We ran PBEsol on neutral interstitial H in RbH [I4/mmm] (-2% biaxial strain in the (001) plane, 32-atom supercell) (remark: doubtful) and found that its net μ_spin per cell is 1 Bohr magnetons.

We ran vdW-DF on a neutral Li-on-Mn antisite in Li2MgMn3O8 [R-3m] (28-atom cell) and found that its net μ_spin per cell is 12 Bohr magnetons and its maximum local spin moment is 2.761 Bohr magnetons.

When a neutral P vacancy (site 4 of 4) in In2GaAl3P6 [Cm] (36-atom cell) is calculated with PW91 (remark: doubtful), the net μ_spin per cell is 0.440 Bohr magnetons and the maximum local spin moment is 0.051 Bohr magnetons.

We ran r2SCAN+rVV10 on a substitutional Ge impurity at the In site in InScYN3 [Imm2] (1/5 substitution) and found that its net μ_spin per cell is 1 Bohr magnetons and its maximum local spin moment is 0.262 Bohr magnetons.